| Compound | Space group | Theory | Remark | Result |
|---|---|---|---|---|
| LaLuTe₃ | P4/mmm | r2SCAN+rVV10 | - | formation energy -1.6 eV/atom |
| MgAl2GeC3 | Pnma | DFT (r2SCAN) | - | magnetic moment 0.0 μB/atom |
| Al₂TaO₅ | P1 | DFT (r2SCAN) | - | calculated least direct gap 1.86 eV |
| LiSi₂B | P4₂/nmc | DFT (r2SCAN) | - | magnetic moment 0.0 μB/atom |
| WSbO₅ | P2₁ | r2SCAN+rVV10 | - | density 7.34 g/cm³; energy above competing phases 19 meV/atom; cohesive energy 5.62 eV/atom |
| BaCdO₂ | I4̄2d | hybrid DFT (HSE06) | - | calculated least direct gap 2.91 eV |
| CuRu₂OI₆ | P1̄ | r2SCAN+rVV10 | - | magnetic moment 0.0 μB/atom |
| MnRhB | Amm2 | DFT (r2SCAN) | the magnetic order is undecided | magnetic moment 0.5 μB/atom |